- alpha-Al2O3 [R-3c], Na on Al's site, charge +1, spin 3/2, about C3 symmetry, nucleus: Al with 6 O at 1.83 to 2.00 Å, 1.86 Å from the atom with the most spin, mean of 3 alike: PBEsol on HSE06 geometries (remark: the ground state is unsure; the sign means little, as η is near 1) ²⁷Al CQ -2.13 MHz
- wurtzite AlN, aluminum-site palladium, charge 0, spin 3/2, about C3v symmetry, nucleus: Al with 4 N at 1.89 to 1.91 Å, 4.98 Å from the atom with the most spin: HSE06 hybrid DFT ²⁷Al CQ 2.46 MHz, η_EFG 0.00, ∫(ρ↑ − ρ↓) dV over the atom's Voronoi cell 0.003 electrons, integrated s spin density inside the atomic PAW sphere 0.001 electrons, atomic p spin population ρp (PAW sphere) 0.002 electrons, atomic d spin population ρd (PAW sphere) 0.001 electrons